DFT results

formula & system & theory & remark & C_Q (e²qQ/h) of ¹⁷O [MHz] \\
\hline
amorphous phase of InGaZnO4 (3 K/ps quench) & O atom (bonded to 2 In, 1 Ga and 1 Zn at 1.91 to 2.20 Å), defect-free, melt-quenched sample 4 & r²SCAN with semicore states & such values missed their lab check; a learned potential made the glass & 1.19 \\